[DFT (LDA)] triclinic Cd4SiGe3P4As4 in P1 (remark: doubtful: it includes the strain energy of another functional's geometry): CdSiPAs–CdGePAs mixing energy (Cc endmembers as reference) = 0.416 meV atom⁻¹